Simulation summary

In1 Ni6 Pb1 (P4/mmm, no. 123) by r2SCAN+DMFT at 600 K with a fixed double counting → magnetic-ion contribution to the states at the poorer edge of the DMFT gap (0 if there is no gap or a wide band sets it) 0.00 %
Ac1 B1 Pt2 (P6₂22, no. 180) by r2SCAN → magnetic moment 0.00 μ_B/atom
Ca3 Ge4 Pt4 (Immm, no. 71) by derived from r2SCAN and from the RPA on formation and cohesion (on r2SCAN's orbitals) → formation energy difference (RPA − DFT) 0.09 eV per atom
MgBe2H6 (Ibam) by HSE06 → computed E_g 6.16 eV
Ge6 N8 Sr1 (Imm2, no. 44) by r2SCAN → atomic volume 13.6 Å3/atom
Al5 As2 P1 Se3 (Pmm2, no. 25) by HSE06 → computed E_g^dir 1.95 eV
C15b ZrNi₅ by r2SCAN → bulk modulus 197 GPa
MgTi5N6 (C2/m) by r2SCAN+DMFT at 600 K → magnetic-ion contribution to the states at the poorer edge of the DMFT gap (0 if there is no gap or a wide band sets it) 0.00 %
scandium chromite (Pnma, no. 62) by HSE06 → computed E_g 4.35 eV
Co1 Si1 Ti1 (Pnma, no. 62) by r2SCAN → atomic volume 12.9 Å3/atom
Cu1 La1 Nb2 O7 (P4/mmm, no. 123) by derived from the RPA on formation and cohesion (on r2SCAN's orbitals) → formation energy per oxygen atom in the random phase approximation -4.25 eV
Zr4PbC3 (R-3m) by r2SCAN → bulk modulus 157 GPa
Mn4 Sn7 Tm4 (I4/mmm, no. 139), (110) surface by r2SCAN → surface energy per unit area 1.06 J/m^2
C1 Mg1 Th3 (Pm3̄m, no. 221) by r2SCAN → magnetic moment 0.00 μ_B/atom
Dy1 Ni1 Zn1 (P6̄2m, no. 189) by r2SCAN (remark: 4f moments left out) → magnetic moment 0.00 μ_B/atom
F6 Ge1 Ti1 (Fm3̄m, no. 225) by HSE06 → computed E_g 4.10 eV
Ba1 Ca2 O3 (P3̄m1, no. 164) by HSE06 with spin-orbit coupling → minimum direct gap minus fundamental gap from HSE06 with spin-orbit coupling 0.20 eV, decrease in the HSE06 bandgap on including SOC 0.01 eV
O6 Sc3 V1 (Ia3̄, no. 206) by r2SCAN+U+rVV10 → heat of formation -3.58 eV per atom
wurtzite-derived magnesium germanium nitride by r2SCAN+rVV10, quasi-harmonic to first order → direction-averaged linear expansion coefficient α_L(300 K) computed with the r2SCAN functional 4.1 ×10⁻⁶ K⁻¹, linear thermal expansivity α averaged from 300 K to 1000 K using the r2SCAN meta-GGA 5.9 ×10⁻⁶ K⁻¹, r2SCAN Grüneisen parameter γ at 300 K 0.82, (∂P/∂T)_V at 300 K (r2SCAN) 1.97 MPa/K
Ca2 F2 O2 (Cmce, no. 64) by r2SCAN → heat of formation -3.07 eV per atom
Cr3 V1 (Fm3̄m, no. 225), double counting: fixed, bands: r2scan, kelvin: 600 by r2SCAN+DMFT at 600 K with a fixed double counting, paramagnetic → DMFT gap in the paramagnetic phase 0.0 eV, mass renormalisation factor within DMFT 1.23, γ_DMFT per f.u. 6.7 mJ/(mol K²), long-lived local magnetic moment (DMFT) 0.12 Bohr magnetons, DMFT instantaneous local magnetic moment 1.964 Bohr magnetons
Sc2InAl (P4/mmm) by r2SCAN → atomic volume 20.8 Å3/atom
As2 Au3 Na3 (R3̄m, no. 166) by r2SCAN+rVV10 → heat of formation -0.41 eV per atom
Ag2GaAlO4 (P-3m1) by r2SCAN → computed E_g 1.49 eV